Computed values

otherwise hydrogen-covered silicon (110) surface, reaction SiH3* → SiH* + H2(g) (elimination from an adsorbed fragment; the group's H leaves with one of its own H atoms) at two bonded surface atoms (Si-SiH3 and Si-H), 1.25 nm² supercell by r2SCAN+rVV10 -> zero-point energy correction to the reaction energy to the separated products -0.18 eV